Computed values

crystal, space group, functional, calculated bandgap [eV]
LuLi4, I4/m, PBEsol, 0.00
Cd2Hg2SSe2Te, Amm2, HSE06, 0.20